## Ge2ScSbTe5 [Cm], (010) surface, 5.9 Å film
PBE results
calculated band gap Eg: 0.99 eV

## antiperovskite Sr3PbO [Pm-3m]
PBE+D3(BJ) results
compression modulus: 45 GPa

## Bi1 Mo1 N3 [P4mm], free-standing 2D crystal, 1-layer-thick film
LDA results
remark: doubtful
ionization energy: 8.51 eV

## Hf2ZrS2Se4 [Cm], sheet, 2 layers
r2SCAN+D3(BJ) results
energy of cleavage: 0.34 J m-2

## MnP-type PtSi, (0 1 0)-oriented surface, d_slab = 9.1 Å
AM05 results
remark: doubtful: it includes the strain energy of another functional's geometry
surface energy per unit area: 1.61 J m-2

## In4P2AsSb [Pmm2], neutral P-on-In antisite (next to 1 As, 2 P and 1 Sb), 32-atom cell, from the pure elements
r2SCAN results
E_form: 2.45 eV

## Al1 Ti1 W1 [Fmm2], (0 0 1)-oriented surface, d_slab = 14.0 Å
WC results
DOS near EF (about ±0.2 eV): 1.090 states/eV per atom

## vacancy-ordered double perovskite Cs2WCl6, (1 1 1)-oriented surface, d_slab = 6.1 Å
r2SCAN results
remark: doubtful: it includes the strain energy of another functional's geometry
surface energy per unit area: 0.09 J m-2

## Pb1 S2 Zn1 [P6_3mc], neutral Pb-site vacancy, 32-atom simulation cell
PBEsol0 results
remark: doubtful: the moment doesn't fit the electron count, so bands are partly filled on this k-mesh
calculated largest energy gap near the Fermi level: 1.399 eV
calculated energy gap between occupied and unoccupied states: 0.000 eV
total spin magnetic moment of the cell: 1.5 μ_B
maximum local spin moment: 0.170 μ_B

## Pb1 S1, neutral Pb-site vacancy in a sheet, 36-atom simulation cell
LDA results
workfunction: 4.92 eV

## anti-CdI2-type Ta2C, substitutional P on the C site, 1 of 9 replaced
PBEsol results
ΔE_sub: 1.78 eV

## tetragonal rutile SnO2, (0 0 1)-oriented surface, d_slab = 6.4 Å
r2SCAN results
conduction band minimum below the vacuum level: 5.94 eV
lab value: SnO2 (P42/mnm): electron affinity = 4.8 eV

## Ba1 Nb1 S3 [P6_3/mmc], substitutional Zr on the Nb site, 1 of 6 replaced
r2SCAN results
lattice parameter a: 6.924 Å
unit cell dimension c: 5.794 Å
average distance from the impurity site to the 6 nearest atoms: 2.564 Å
atomic volume change ΔΩ/Ω0: 1.376 %

## Na2NiAlF7 [Imma], neutral Al vacancy, 44-atom cell
r2SCAN results
total spin magnetic moment of the cell: 5 μ_B
maximum local spin moment: 1.151 μ_B

## Co1 Ni1 Si4 [R-3m], (11-20)-oriented surface, d_slab = 5.7 Å
PET-OMat-S (machine-learned potential) results
surface energy per unit area: 1.52 J m-2

## Ag2 Bi1 Li4 Pb1 [R3m], (11-20)-oriented surface, d_slab = 11.8 Å
PBE+D3 results
workfunction: 3.93 eV